Computed values

Within HSE06, AuAg₂In (space group I4/mmm) is found to have a lowest optical-branch frequency at the BZ center (negative for an imaginary mode) of 71.41 1/cm.